| Crystal | Symmetry | Case | Method | Remark | EA [eV] | experiment |
|---|---|---|---|---|---|---|
| C1 Pb1 Si1 Te1 | R3m | 2D sheet, 1-layer-thick film | r2SCAN+rVV10 | doubtful | 3.7 | - |
| Se1 Te1 W1 | R3m | 2D sheet, 4 layers thick | r2SCAN+D3(BJ) | doubtful | 3.3 | - |
| ZnTe | F-43m | (110) surface, 10.9 Å film | LDA | - | 3.4 | ZnTe (F-43m): electron affinity 3.5 eV (approximate value) |
| As1 Ba1 Cd1 F1(100) surface | P4/nmm | film 8.8 angstroms in thickness | PBE0@PBE | - | 2.1 | - |
| calcium dicarbide (CaC2) | I4/mmm | (001) face, film 6.3 angstroms in thickness | LDA | - | 4.0 | - |
| Al1 N4 Sc3(100) surface | I4/mmm | film 6.6 angstroms in thickness | PBEsol | - | 3.2 | - |
| zinc metasilicate (ZnSiO3) | C2/m | (100) face, film 10.0 angstroms in thickness | PBE | - | 4.9 | - |
| Sb2SeTe2 | Pm | sheet, 1 layer | PBE+D3(BJ) | doubtful | 4.4 | - |